Calculations on CaRh4Ge2 (P4_2/mnm) with r²SCAN yield a R(450 nm) of 61 %, a R(550 nm) of 61 %, a R(633 nm) of 58 % and a R(650 nm) of 58 %.

With r²SCAN, we obtain for Ta3VGe2C2 (P3m1) a R(450 nm) of 49 %, a R(550 nm) of 49 %, a R(633 nm) of 52 % and a R(650 nm) of 53 %.

With r²SCAN, we obtain for Y2PtSi2 (P4/mbm) a R(450 nm) of 50 %, a R(550 nm) of 49 %, a R(633 nm) of 51 % and a R(650 nm) of 50 %.

Calculations on ScMg14In (P4/mmm) with r²SCAN yield a R(450 nm) of 84 %, a R(550 nm) of 83 %, a R(633 nm) of 86 % and a R(650 nm) of 86 %.

Calculations on MoSi (P213) with r²SCAN yield a R(450 nm) of 47 %, a R(550 nm) of 44 %, a R(633 nm) of 39 % and a R(650 nm) of 39 %.

With r²SCAN, we obtain for Ta3Fe (Pm-3n) a R(450 nm) of 64 %, a R(550 nm) of 66 %, a R(633 nm) of 69 % and a R(650 nm) of 69 %.

With r²SCAN, we obtain for WRuRhPt (Pmmm) a R(450 nm) of 66 %, a R(550 nm) of 67 %, a R(633 nm) of 67 % and a R(650 nm) of 67 %.

Calculations on Ti3TaC4 (Cmmm) with r²SCAN yield a R(450 nm) of 45 %, a R(550 nm) of 44 %, a R(633 nm) of 41 % and a R(650 nm) of 40 %.

Calculations on TaSe (R-3m) with r2SCAN+rVV10 yield a R(450 nm) of 46 %, a R(550 nm) of 46 %, a R(633 nm) of 43 % and a R(650 nm) of 44 %.

Calculations on HfNiSb (F-43m) with r²SCAN yield a R(450 nm) of 44 %, a R(550 nm) of 37 %, a R(633 nm) of 33 % and a R(650 nm) of 31 %.

Calculations on LaGaSi (P6_3/mmc) with r²SCAN yield a R(450 nm) of 41 %, a R(550 nm) of 50 %, a R(633 nm) of 53 % and a R(650 nm) of 53 %.

With r²SCAN, we obtain for Zr2Au (C2/m) a R(450 nm) of 59 %, a R(550 nm) of 57 %, a R(633 nm) of 57 % and a R(650 nm) of 57 %.